Calculated properties

intermetallic VNb$_{4}$ (C2/m)
functional: PET-OMat-S (machine-learned potential)
minimum optical phonon frequency ω$_{min}$ at the Γ point (imaginary modes negative): 83.20 1/cm

hafnium molybdenum nitride (Hf$_{3}$MoN$_{4}$) (I4/mmm)
functional: r²SCAN
calculated band gap: 0.00 eV

ReCaBr$_{5}$Cl (P1), at the lattice parameters of CaMnBr$_{5}$Cl
functional: r2SCAN+rVV10
remark: without LO-TO splitting
highest-frequency Γ mode without LO–TO splitting: 295 1/cm

Lu$_{3}$Sb$_{2}$S (P$\bar{3}$m1), at the lattice parameters of Sc$_{3}$Sb$_{2}$S
functional: r²SCAN
intrinsic resistivity at 300 K: 28.5 μΩ-cm

rubidium yttrium indium sulfide (RbY$_{2}$InS$_{4}$) (P$\bar{6}$m2)
functional: GGA-PBEsol
average volume per atom: 25.4 A^3/atom

B$_{4}$As$_{3}$N (P$\bar{4}$3m)
functional: GGA-PBEsol
average volume per atom: 11.4 A^3/atom

potassium sodium lutetium fluoride (K$_{2}$NaLuF$_{6}$) (I4/m)
functional: r²SCAN
average volume per atom: 15.9 A^3/atom

Ba2MgP2 (Cmc21)
functional: PET-MAD-S 1.6 (machine-learned potential)
average volume per atom: 30.6 A^3/atom

antifluorite Li$_{2}$O, uniaxial [001] strain of +4.5%, laterally clamped
functional: r²SCAN
strain energy: 10.59 meV per atom
σ (uniaxial, tension positive): 9.284 GPa

rubidium yttrium scandium sulfide (Rb$_{2}$YScS$_{4}$) (P2/m)
functional: r²SCAN
hole conductivity effective mass (directional harmonic mean): 0.564 m0

TiMo2TaSi4 (Pmm2)
functional: GGA-PBEsol
average volume per atom: 14.6 A^3/atom

yttrium aluminum germanide (YAlGe) (P$\bar{6}$m2)
functional: HISS
average DOS within approximately ±0.2 eV of the Fermi level: 0.160 states/eV per atom
average electron speed at the Fermi level: 5.588 10⁵ m/s

Sb$_{2}$ZrO$_{5}$ (Cmc2$_{1}$)
functional: HSE
calculated minimum direct band gap: 3.646 eV

ZnAu$_{2}$SiS$_{4}$ (I$\bar{4}$)
functional: HSE
calculated band gap: 1.66 eV

In$_{3}$SbSe$_{2}$ (I4/mmm)
functional: r2SCAN-L
average volume per atom: 26.5 A^3/atom

ordered Mg$_{0.25}$Hg$_{0.5}$Zn$_{0.25}$Te$_{0.5}$S$_{0.5}$ (Fmm2)
functional: vdW-DF3-opt1
remark: doubtful: it includes the strain energy of another functional's geometry
ΔE$_{f}$: -0.48 eV per atom

SrCdCu4O6 (Pmm2), +3.6% biaxial strain in the (001) plane
functional: GGA-PBEsol
remark: without LO-TO splitting
highest-frequency Γ mode without LO–TO splitting: 603 1/cm

gold indium telluride (AuInTe$_{4}$) (C2/m), (001)-plane biaxial strain: +3%, cell clamped out of plane
functional: r²SCAN
average DOS within approximately ±0.2 eV of the Fermi level: 0.214 states/eV per atom
strain energy: 8.358 meV per atom
average of the two in-plane principal stresses (tension taken as positive): 1.603 GPa

lanthanum indium sulfide (LaInS$_{2}$) (P6$_{3}$/mmc)
functional: GGA-PBEsol
elastic stiffness coefficient c$_{13}$: 31.00 GPa
elastic stiffness coefficient c$_{33}$: 68.20 GPa
elastic stiffness coefficient c$_{44}$: 18.72 GPa
Poisson's ratio (Hill): 0.316
longitudinal wave speed c$_{L}$ in a polycrystal: 3.766 km s⁻¹
polycrystalline shear wave velocity: 1.953 km s⁻¹

MgBaC$_{2}$O$_{6}$ (R$\bar{3}$)
functional: GGA-PBEsol
remark: without LO-TO splitting
highest-frequency Γ mode without LO–TO splitting: 1439 1/cm

NaIO$_{3}$ (Pmn2$_{1}$)
functional: DSH
calculated minimum direct band gap: 4.310 eV
median photon energy of the optical transitions: 8.515 eV

intermetallic TaRh$_{2}$Al$_{3}$ (P4/mmm)
functional: PET-MAD-S 1.6 (machine-learned potential)
remark: without LO-TO splitting
highest-frequency Γ mode without LO–TO splitting: 387 1/cm

intermetallic Y$_{2}$RuNi (P4/mmm)
functional: r2SCAN+rVV10
average DOS within approximately ±0.2 eV of the Fermi level: 0.433 states/eV per atom
orientationally averaged unscreened plasma frequency: 3.915 eV
ω$_{p}$ (basal plane): 3.382 eV
Drude plasma energy ħω_p along the c axis: 4.808 eV
ρ$_{0λ}$ averaged over transport directions: 18.75 10⁻¹⁶ Ω m²
in-plane ρλ product: 25.24 10⁻¹⁶ Ω m²

ordered Zr$_{0.25}$Ti$_{0.75}$AuAl (C2/m)
functional: PET-OMat-S (machine-learned potential)
bulk modulus: 121 GPa